First-principles data

- CrB-type nickel monoboride: derived from r2SCAN, and from the RPA on the lowest face (on RPBE's orbitals, with r2SCAN's relaxation) shear modulus times atomic spacing, normalized by the random-phase approximation (RPA) surface energy 13.3
- fluorite-type CoSi2 [Fm-3m]: derived from r2SCAN, and from the RPA on the lowest face (on RPBE's orbitals, with r2SCAN's relaxation) shear modulus times atomic spacing, normalized by the random-phase approximation (RPA) surface energy 10.6